Computed values

compound  method  remark  reaction energy (each species adsorbed separately) [eV]
HCOOH* + Br* → HCOO* + HBr* step on the (321) surface of Mo  optB88-vdW//rev-vdW-DF2  not checked against measurements  1.28